DFT results

With r²SCAN on r²SCAN+rVV10 geometries, we obtain for a Cl atom (in Cl2Si; bonded to Si, and to Ru of the surface) of reacted Si2Cl6 (split into ClSi (on Ru), 3 × Cl (on Ru) and Cl2Si (on Ru)) on bare Ru(0001) (coverage 0.99 per nm²) (remark: other products may be lower) a Bader charge of Cl (ground state) of -0.67 e, a Bader charge of Cl (with the core hole, counting its charge) of -0.08 e and an adsorbate's gain of Bader electrons with the core hole (which overstates the charge transfer) of 0.80.